Simulation summary

When Y₂Ni₄AlSi₃ (No. 115) is calculated with PET-OMat-S (machine-learned potential), the bulk modulus is 131 GPa.
We ran MACE-MPA-0 (machine-learned potential) on CoAgCu₃ (No. 160) and found that its bulk modulus is 125 GPa.
We ran PBEsol on GaBPAs (No. 160) and found that its bulk modulus is 103 GPa.
When CaLaLiSSe₂ (No. 63) is calculated with PET-MAD-S 1.6 (machine-learned potential), the bulk modulus is 47 GPa.